Computed values

compound & symmetry & method & remark & mixing enthalpy with respect to P1 HfZr$_2$S$_2$Te$_3$Se and P1 HfSn$_2$S$_2$Te$_3$Se [meV per atom] \\
\hline
HfZrSnS2Te3Se & Cm & TM & doubtful: it includes the strain energy of another functional's geometry & -10.24 \\